Computed values

Q: What does DFT (PBEsol) give for Fe5Co2Rh in #139?
A: The vt (polycrystal) is 3.384 km s⁻¹ and the Debye temperature ΘD from the average sound velocity is 496.5 K.

Task: estimate the SCAN result for Ru2Ge3 in #139 (remark: doubtful: the run may have ended in a false, metastable or unconverged electronic or spin state).
Answer: average DOS within approximately ±0.4 eV of the Fermi level 0.792 states/eV per atom and maximum atom-resolved spin moment 0.001 μ_B

Q: What does mBEEF give for a neutral In vacancy (site 2 of 6) in In6NP2As3 in P1 (24-atom cell, from the pure elements) (remark: doubtful: it includes the strain energy of another functional's geometry)?
A: The formation enthalpy is 4.05 eV.

Q: What does DFT (PBEsol) give for Mg2PdGa3 in #194 (remark: without LO-TO splitting)?
A: The ω_max(Γ) is 286 cm-1.

Task: estimate the evGW@r2SCAN result for a neutral native Pb interstitial (Pb_i) in PbBrI in #166 (supercell size: 24 atoms).
Answer: computed E_LUMO − E_HOMO 1.760 eV

Q: What does DFT (PBEsol) give for the (010) surface of KAsF6 in C2/m (15.4 Å film)?
A: The surface energy is 0.06 J/m^2.

Q: What does HSE06 hybrid DFT give for the (110) face of Ca4YIn5 in #123 (t_film = 10.7 Å)?
A: The work function φ is 3.38 eV.

Q: What does DFT (PBEsol) give for the (001) face of Pd4Au in #71 (t_film = 6.9 Å)?
A: The work function φ is 4.93 eV.

Task: estimate the PET-OMat-S (machine-learned potential) result for the (100) face of Hf2Zr2CN in #65 (t_film = 11.3 Å).
Answer: surface energy 1.72 J/m^2

Task: estimate the r2SCAN meta-GGA result for MgCo2P2 in #69.
Answer: V/N 12.5 Å³ per atom

Q: What does HISS give for a (100) film of CuGa2AsTe2 (thickness ≈ 10 Å, indices referred to the ordered cell, Sb substituted for the outermost As)?
A: The computed electronic band gap is 0.60 eV.

Q: What does MACE-MPA-0 (machine-learned potential) give for the (100) face of BaIr2GaSn in #129 (t_film = 8.9 Å)?
A: The surface energy is 0.87 J/m^2.

Measurements on Si (Ia-3) find a band gap of 0.03 eV (BC8, direct).
Q: What does HSE06 hybrid DFT give for Si in Ia-3?
A: The computed maximum bandgap in the neighbourhood of the Fermi energy is 0.260 eV and the computed E_LUMO − E_HOMO is 0.260 eV.

Q: What does r2SCAN+SOC give for the (110) face of RuPt8 in #139 (t_film = 5.9 Å) (remark: doubtful: it includes the strain energy of another functional's geometry)?
A: The surface energy is 1.94 J/m^2.

Task: estimate the HSE06 hybrid DFT result for Ba substituting for Sr in SrSiO3 in Pm-3m (1 in 8).
Answer: substitution energy E_sub 1.45 eV

Task: estimate the HISS+SOC result for the (11-20) surface of MgBiO3 in R-3 (11.1 Å film).
Answer: computed electronic band gap 2.75 eV

Task: estimate the optPBE-vdW result for Fe7Co2 in #164.
Answer: average DOS within approximately ±0.2 eV of the Fermi level 0.689 states/eV per atom, spin polarization near EF 14.36 % and maximum atom-resolved spin moment 2.520 μ_B

Q: What does HSE06 hybrid DFT give for Cd on a lattice site (Cd_Ti) in hexagonal close-packed Ti (1 out of 36)?
A: The average DOS within approximately ±0.4 eV of the Fermi level is 0.692 states/eV per atom.

Task: estimate the HISS result for Co2AuSi4 in #166.
Answer: average DOS within approximately ±0.4 eV of the Fermi level 0.296 states/eV per atom

Task: estimate the r2SCAN meta-GGA result for Li on the Cu site (Li_Cu) in ScCu4Sn in #216 (1 out of 16).
Answer: unit-cell edge length a 7.063 angstrom, ⟨d⟩ from the doped site to its 6 NNs 2.494 angstrom and ΔV/V (per-atom volumes) 0.531 %

Task: estimate the PET-MAD-S 1.6 (machine-learned potential) result for ordered Ba0.5Sr0.5Te in #160.
Answer: lowest optical-branch frequency at the BZ center (negative for an imaginary mode) 75.07 cm-1

Q: What does r2SCAN meta-GGA give for the (100) face of RbCuFCl2 in #140 (t_film = 10.9 Å) (remark: doubtful: the k-mesh, or the interpolation on it, may be too coarse)?
A: The average DOS within approximately ±0.2 eV of the Fermi level is 0.224 states/eV per atom.

Task: estimate the HSE06 hybrid DFT result for the (100) face of Sr2In3 in #43 (t_film = 8.5 Å).
Answer: computed electronic band gap 0.00 eV

Task: estimate the MACE-MPA-0 (machine-learned potential) result for CsKCdPbO4 in #10.
Answer: vt (polycrystal) 2.059 km s⁻¹ and Debye temperature ΘD from the average sound velocity 263.3 K

Q: What does r2SCAN meta-GGA give for Hf3Zr2C3N2 in #8?
A: The average DOS within approximately ±0.4 eV of the Fermi level is 0.210 states/eV per atom.

Q: What does r2SCAN meta-GGA give for Cu on the Au site (Cu_Au) in Au2In3Sb in #115 (1 out of 8)?
A: The average DOS within approximately ±0.4 eV of the Fermi level is 0.349 states/eV per atom.

Task: estimate the N12 result for the (100) surface of Ta5Co in C2/m (14.4 Å film) (remark: doubtful: it includes the strain energy of another functional's geometry).
Answer: surface energy 3.23 J/m^2

Q: What does r2SCAN+D3(BJ) give for HfV3O8 in #8?
A: The average DOS within approximately ±0.4 eV of the Fermi level is 0.231 states/eV per atom, the spin polarization near EF is 99.89 % and the maximum atom-resolved spin moment is 1.105 μ_B.

Q: What does r2SCAN meta-GGA give for the (100) surface of PdTl2Br2Cl4 in I4/mmm (6.9 Å film)?
A: The electron affinity (EA) is 6.10 eV.

Task: estimate the DFT (PBEsol) result for Al on the Ga site (Al_Ga) (next to 8 Ta) in Ta6Ga5 in #194 (1 out of 20).
Answer: substitution energy E_sub 0.20 eV

Task: estimate the DD-r2SCANH result for a neutral native Cl interstitial (Cl_i) in Rb2PdF2Cl2 in #25 (supercell size: 28 atoms) (remark: doubtful).
Answer: computed maximum bandgap in the neighbourhood of the Fermi energy 2.963 eV

Task: estimate the r2SCAN meta-GGA result for Cs2TcBr4I2 in #139.
Answer: unit-cell edge length a 7.945 angstrom, c 10.51 angstrom, theoretical density 4.691 g/cm³, average nearest-neighbour interatomic distance 2.862 angstrom and minimum nearest-neighbour distance 2.522 angstrom